Within DFT (PBE), Si7C (P-43m) is found to have a ΔE<sub>f</sub> of 0.17 eV atom⁻¹.
Within PET-OMat-S (machine-learned potential), MnFeCo<sub>2</sub>Ni<sub>4</sub> (P-4m2) is found to have a ΔE<sub>f</sub> of -0.06 eV atom⁻¹.
Within DFT-LDA, In<sub>3</sub>AlGaAs<sub>5</sub> (Cm) (+1% uniaxial strain along [010]) is found to have a theoretical energy band gap of 0.00 eV.
Within rev-vdW-DF2, AlB<sub>2</sub>P<sub>3</sub> (Cmcm) (at 1 GPa) is found to have a theoretical energy band gap of 0.31 eV.